Calculated properties

Crystal  Space group  System  Theory  Remark  Result
a-InGaZnO4 obtained at a quenching rate of 3 K ps⁻¹  -  Zn atom (bonded to 4 O; 3.47 Å from the defect) at interstitial H (charge -1; as H on metal; nearest metals Zn at 1.7 Å, In at 1.8 Å, In at 2.8 Å, Ga at 3.3 Å and Zn at 3.5 Å)  DFT (r2SCAN)  such values missed their lab check; a learned potential made the glass; usually not the lowest form at this charge  C_Q(⁶⁷Zn) 10.1 MHz; quadrupolar asymmetry parameter ηQ 0.51
clean (110) facet of W  -  reaction SiH3(NSi2H6) → SiH2(NSi2H6)* + H* at a full inhibitor layer of aniline (bound by aniline → C6H6N* + ½ H2; 2.0 per nm²), 1.48 nm² surface unit cell  r2SCAN+rVV10  not checked against measurements; from a constrained structure, not a true saddle  ETS relative to the separated reactants -3.98 eV; shift of the transition-state energy by the inhibitor, inhibited less uninhibited surface, each at its best site 2.94 eV
monoclinic HfO2  P21/c  Hg on Hf's site, net spin 1 μB at charge +1 and 0 μB at charge 0  HISS  -  total mass-weighted distortion ΔQ (+1/0) 6.68 amu^½ Å; largest single-atom relaxation between charge states +1 and 0 0.43 angstrom
hydroxylated MgO(111) surface (13.1 bridging OH per nm²) after adsorption of 6.6 HF per nm²  -  surface unit cell of 0.92 nm²  r2SCAN+rVV10  a rebuilt layer, which a real surface needn't reach  number of cleaved back bonds in the supercell 18
rock salt-type Al0.75Sc0.25N:Y (2.08% of cations)  -  fully relaxed Al35Sc12YN48 supercell, one special quasi-random structure  r2SCAN+rVV10  not checked against measurements  a-axis lattice constant 4.193 angstrom
decomposition SiI3* → SiI2* + I* over Ni-terminated δ-Ni2Si(100), indexed with b < a < c  -  -  RPBE//rev-vdW-DF2  no saddle was found on the path  barrier along the proposed path, relative to the adsorbed reactant 0.00 eV
bare RuAl(110) surface  -  S atom (bonded to 2 C, and to Ru and Al of the surface) of intact adsorbed thiophene, coverage = 1.00/nm2  r2SCAN ΔSCF on r2SCAN+rVV10 geometries  not checked against measurements; at best metastable, as a reacted form is lower  core-level S 2p3/2 binding-energy shift (relative to S bonded to 2 C in gaseous thiophene, after adding the adsorbate-free surface's work function) -1.99 eV; initial-state part of the S 2p3/2 shift (relative to S bonded to 2 C in gaseous thiophene, after adding the adsorbate-free surface's work function) 1.44 eV; final-state (screening) part of the S 2p3/2 shift (relative to S bonded to 2 C in gaseous thiophene, after adding the adsorbate-free surface's work function) -3.43 eV
wurtzite GaN alloyed with Sc at 50% of the cation sites  -  (0001) thin film under -1% biaxial strain, one quasirandom Ga24Sc24N48 supercell  DFT (PBEsol)  the same calculation in r2SCAN+rVV10 missed its lab check  basal-plane high-frequency permittivity ε∞,11, 3 ∥ c 6.35; ε∞ (E ∥ c) 6.65
wurtzite ZnO  P6_3mc  Li_i center, defects of charge +1 at 1×10²⁰ cm⁻³, no scattering by free electrons or holes, mean over crystal directions  PBEsol (partly with r2SCAN force constants) + T-matrix and Boltzmann transport  the same calculation in r2SCAN missed its lab check on dopants that give free carriers; the defect's scattering is probably a little low  200 K lattice thermal conductivity 56.5 W m⁻¹ K⁻¹; 400 K lattice thermal conductivity 26.4 W m⁻¹ K⁻¹; 600 K lattice thermal conductivity 16.5 W m⁻¹ K⁻¹
Al3Ta  I4/mmm  Cl_i center, Al3Ti-type structure  r2SCAN + defect scattering theory  not checked against measurements; only the initial slope, as a whole at.% may add far less; spin-orbit coupling would change it; another form has nearly the same energy  isotropic average of the dilute-limit defect resistivity per at.% 35.6 μΩ cm per at.%; residual resistivity increase per at.% of defects along [100], dilute limit 27.1 μΩ cm per at.%; dilute-limit defect resistivity per at.% for current along c 52.7 μΩ cm per at.%
wurtzite ZnO with 25% Mg on the cation sublattice, the Mg atoms filling neighboring basal planes in turn  -  zero stress, Zn36Mg12O48 supercell, lowest-energy unconstrained polarization switching path found for 48 formula units  r2SCAN+rVV10  -  cell volume per cation at the saddle point 23.83 Å³; c/a ratio at the transition state 1.577; calculated band-gap energy (at the transition state) 1.65 eV
a-InZnO (In:Zn = 1:2)  -  Zn atom (neighbours O at 1.89, 1.96 and 1.99 Å; H at 1.76 Å; nearest metal Zn at 2.86 Å; 1.76 Å from the defect) at an O vacancy holding one H (charge +1; as H on metal; the missing O was bonded to 1 In and 2 Zn; nearest metals Zn at 1.9 Å, In at 2.0 Å, Zn at 2.0 Å, In at 3.2 Å and Zn at 3.3 Å)  HSE06 on r2SCAN geometries  such values missed their lab check; a learned potential made the glass  C_Q(⁶⁷Zn) 18.0 MHz; quadrupolar asymmetry parameter ηQ 0.43